DFT results

Ba/Ta co-substituted Pca2₁ Hf₀.₅Zr₀.₅O₂ (Ba on 3.12% of cation sites, Ta on 6.25% of cation sites), σ = 0, Zr₁₅Hf₁₄Ta₂BaO₆₄ SQS (one configuration), monodomain, direction 1 = longest axis, direction 3 = +P defined from the fluorite structure by r2SCAN+rVV10 (remark: not checked against measurements) => piezoelectric coefficient d33 -2.6 pm/V, piezoelectric coefficient d31 -3.5 pm/V, piezoelectric coefficient d32 -2.3 pm/V, piezoelectric coefficient d15 -2.4 pm/V, piezoelectric coefficient d24 9.2 pm/V, effective piezoelectric coefficient d33,f of a clamped film along c -4.48 pm/V
Sc- and H-doped o-Hf₀.₅Zr₀.₅O₂ (Pca2₁), Sc on 3.12% of cation sites and H on 1.56% of anion sites, σ = 0, Zr₁₆Hf₁₅ScO₆₃H SQS (one configuration), monodomain, direction 1 = longest axis, direction 3 = +P defined from the fluorite structure by r2SCAN (remark: not checked against measurements) => piezoelectric coefficient d33 -1.6 pm/V, piezoelectric coefficient d31 -3.5 pm/V, piezoelectric coefficient d32 -2.3 pm/V, piezoelectric coefficient d15 -3.4 pm/V, piezoelectric coefficient d24 7.2 pm/V, effective piezoelectric coefficient d33,f of a clamped film along c -3.28 pm/V
Ce-doped o-ZrO₂ (Pca2₁) at 12.5% of the cation sites, with the dopants layered in successive adjacent cation planes perpendicular to a, at zero stress, Zr₂₈Ce₄O₆₄ supercell without domain walls, tensor axes: 1 long axis, 3 along P (P = 0 in fluorite) by LDA (remark: not checked against measurements) => piezoelectric coefficient d33 -5.9 pm/V, piezoelectric coefficient d31 0.4 pm/V, piezoelectric coefficient d32 -3.6 pm/V, piezoelectric coefficient d15 -1.4 pm/V, piezoelectric coefficient d24 9.6 pm/V, effective piezoelectric coefficient d33,f of a clamped film along c -7.03 pm/V
polar o-Hf₀.₅Zr₀.₅O₂ with 6.25% of the cations replaced by K and 4.69% of the O sites left vacant as compensation, σ = 0, Hf₁₅Zr₁₅K₂O₆₁ SQS (one configuration), monodomain, direction 1 = longest axis, direction 3 = +P defined from the fluorite structure by r2SCAN (remark: not checked against measurements; a more distorted form of the stress-free polar phase is lower) => piezoelectric coefficient d33 -1.0 pm/V, piezoelectric coefficient d31 -2.5 pm/V, piezoelectric coefficient d32 -3.8 pm/V, piezoelectric coefficient d15 -3.3 pm/V, piezoelectric coefficient d24 5.9 pm/V, effective piezoelectric coefficient d33,f of a clamped film along c -3.03 pm/V
wurtzite Zn₀.₆₇Mg₀.₃₃O in which Na replaces 8.33% of the cations and 4.17% of the O sites are left vacant for charge compensation, σ = 0, monodomain, single SQS configuration, Zn₂₈Mg₁₆Na₄O₄₆ by HSE06 (remark: the same calculation in r2SCAN+rVV10 missed its lab check) => piezoelectric coefficient d33 14.4 pm/V, piezoelectric coefficient d31 -6.1 pm/V, piezoelectric coefficient d15 -10.4 pm/V, effective piezoelectric coefficient d33,f of a clamped film along c 8.17 pm/V
Mg-doped wurtzite ZnS with Mg on 50% of cation sites, σ = 0, monodomain, single SQS configuration, Zn₂₄Mg₂₄S₄₈ by LDA (remark: not checked against measurements) => piezoelectric coefficient d33 7.0 pm/V, piezoelectric coefficient d31 -3.5 pm/V, piezoelectric coefficient d15 -8.2 pm/V, effective piezoelectric coefficient d33,f of a clamped film along c 4.01 pm/V
polar orthorhombic (Pca21) HfO2 with Al on 6.25% of the cation sites and Mo on 3.12% of the cation sites, stress-free, one quasi-random Hf29Al2MoO64 cell, single domain, axis 1 the long one and 3 along the polarization as counted from fluorite by LDA (remark: not checked against measurements; uncertain, as one strain is very soft) => piezoelectric coefficient d33 -2.6 pm/V, piezoelectric coefficient d31 -3.8 pm/V, piezoelectric coefficient d32 -1.9 pm/V, piezoelectric coefficient d15 -3.6 pm/V, piezoelectric coefficient d24 8.9 pm/V
Fe-doped wurtzite GaN with Fe on 16.7% of cation sites, σ = 0, monodomain, single SQS configuration, Ga₄₀Fe₈N₄₈ by r2SCAN (remark: the same calculation in r2SCAN+rVV10 missed its lab check; an electronic state is unsure) => piezoelectric coefficient d33 2.8 pm/V, piezoelectric coefficient d31 -1.4 pm/V, piezoelectric coefficient d15 -2.6 pm/V, effective piezoelectric coefficient d33,f of a clamped film along c 1.95 pm/V
polar o-HfO₂ with 12.5% of the cations replaced by La, placed by filling adjacent cation planes normal to its b axis in turn, and 3.12% of the O sites vacant for compensation, at zero stress, Hf₂₈La₄O₆₂ supercell without domain walls, tensor axes: 1 long axis, 3 along P (P = 0 in fluorite) by r2SCAN (remark: not checked against measurements) => piezoelectric coefficient d33 -2.3 pm/V, piezoelectric coefficient d31 -4.3 pm/V, piezoelectric coefficient d32 -2.4 pm/V, piezoelectric coefficient d15 -4.9 pm/V, piezoelectric coefficient d24 4.5 pm/V, effective piezoelectric coefficient d33,f of a clamped film along c -4.28 pm/V
Ba/W co-substituted Pca2₁ HfO₂ (Ba on 3.12% of cation sites, W on 3.12% of cation sites), σ = 0, Hf₃₀BaWO₆₄ SQS (one configuration), monodomain, direction 1 = longest axis, direction 3 = +P defined from the fluorite structure by r2SCAN (remark: not checked against measurements) => piezoelectric coefficient d33 -2.2 pm/V, piezoelectric coefficient d31 -9.1 pm/V, piezoelectric coefficient d32 -0.8 pm/V, piezoelectric coefficient d15 -5.1 pm/V, piezoelectric coefficient d24 7.6 pm/V, effective piezoelectric coefficient d33,f of a clamped film along c -4.47 pm/V
N,H-codoped polar orthorhombic ZrO₂ (Pca2_1) with N on 1.56% and H on 1.56% of the anion sites, at zero stress, Zr₃₂O₆₂NH supercell without domain walls, tensor axes: 1 long axis, 3 along P (P = 0 in fluorite) by HSE06 (remark: not checked against measurements) => piezoelectric coefficient d33 -1.1 pm/V, piezoelectric coefficient d31 -3.9 pm/V, piezoelectric coefficient d32 -2.6 pm/V, piezoelectric coefficient d15 -3.6 pm/V, piezoelectric coefficient d24 6.9 pm/V, effective piezoelectric coefficient d33,f of a clamped film along c -3.00 pm/V
wurtzite-structure ZnO containing 25 at.% sodium and 25 at.% aluminum relative to total cations, σ = 0, monodomain, single SQS configuration, Zn₂₄Na₁₂Al₁₂O₄₈ by r2SCAN+rVV10 (remark: this method missed its lab check) => piezoelectric coefficient d33 16.7 pm/V, piezoelectric coefficient d31 -7.4 pm/V, piezoelectric coefficient d15 -11.4 pm/V, effective piezoelectric coefficient d33,f of a clamped film along c 8.58 pm/V
wurtzite-structure ZnO containing 8.33 at.% sodium and 8.33 at.% scandium relative to total cations, σ = 0, monodomain, single SQS configuration, Zn₄₀Na₄Sc₄O₄₈ by LDA (remark: the same calculation in r2SCAN+rVV10 missed its lab check) => piezoelectric coefficient d33 18.3 pm/V, piezoelectric coefficient d31 -8.2 pm/V, piezoelectric coefficient d15 -13.0 pm/V, effective piezoelectric coefficient d33,f of a clamped film along c 8.08 pm/V
wurtzite GaN with Zn on 12.5% of the cation sites and Ge on 12.5% of the cation sites, stress-free, one quasi-random Ga36Zn6Ge6N48 cell, single domain by r2SCAN (remark: the same calculation in r2SCAN+rVV10 missed its lab check) => piezoelectric coefficient d33 2.4 pm/V, piezoelectric coefficient d31 -1.3 pm/V, piezoelectric coefficient d15 -3.0 pm/V, effective piezoelectric coefficient d33,f of a clamped film along c 1.74 pm/V
wurtzite-structure GaN containing 8.33 at.% lithium and 16.7 at.% zirconium relative to total cations, σ = 0, monodomain, single SQS configuration, Ga₃₆Zr₈Li₄N₄₈ by PBEsol (remark: the same calculation in r2SCAN+rVV10 missed its lab check) => piezoelectric coefficient d33 11.1 pm/V, piezoelectric coefficient d31 -4.0 pm/V, piezoelectric coefficient d15 -4.3 pm/V, effective piezoelectric coefficient d33,f of a clamped film along c 7.65 pm/V
polar orthorhombic (Pca21) HfO2 with Y on 6.25% of the cation sites, Ce on 3.12% of the cation sites and compensating vacancies on 1.56% of the O sites, stress-free, one quasi-random Hf29Y2CeO63 cell, single domain, axis 1 the long one and 3 along the polarization as counted from fluorite by r2SCAN+rVV10 (remark: not checked against measurements) => piezoelectric coefficient d33 -2.1 pm/V, piezoelectric coefficient d31 -1.8 pm/V, piezoelectric coefficient d32 -2.2 pm/V, piezoelectric coefficient d15 -1.8 pm/V, piezoelectric coefficient d24 6.8 pm/V, effective piezoelectric coefficient d33,f of a clamped film along c -3.45 pm/V